Calculated properties

compound & method & remark & result \\
\hline
adsorbed Cu monomer on Ru(0001) stretched biaxially by 3% & r²SCAN+rVV10 & - & nearest-neighbour distance to Ru at the saddle point for the most facile hop 2.43 Å; h$_{TS}$ of the easiest hop (zero at the clean surface's outermost atom) 1.91 Å; net atomic charge from Bader analysis at the saddle of the easiest hop 0.04 e; Hirshfeld spin moment (absolute value) of the diffusing adatom at the top of the lowest hopping barrier 0.00 μB \\
a single Rh adatom on one layer of pseudomorphic Ru on Rh(111) & PBEsol & the added element's arrangement is assumed & nearest-neighbor Ru distance at the lowest-energy site 2.41 Å; adatom height at the lowest-energy site, relative to the outermost atom of the clean surface 1.75 Å; Bader charge at the preferred adsorption site -0.13 e; absolute Hirshfeld spin moment of the adatom at its most stable site 0.00 μB; energy of the hcp hollow relative to the fcc hollow -0.239 eV \\